First-principles data

tetragonal VRh₂ [I4/mmm] by DFT-PBEsol → ΔHf -0.30 eV atom⁻¹
cubic TaB₁₂ [Fm3̄m] by DFT-r2SCAN → ΔHf 0.01 eV atom⁻¹